Crystal	System	Method	Remark	Ba(film)–Ag(electrode) contacts per unit interface area [per nm²]	Shortest contact distance between film Ba and electrode Ag atoms [Å]	Interatomic distance averaged over Ba(film)···Ag(electrode) contacts [Å]
Ag(001)/P4mm-BaTiO3(001)/Ag(001) junction in short circuit	17 cation planes thick, ending in BaO, fcc Ag strained to fit the film, abrupt single-domain model, at the interface that the polarization points toward	r²SCAN+rVV10	not checked against measurements	31.8	3.33	4.05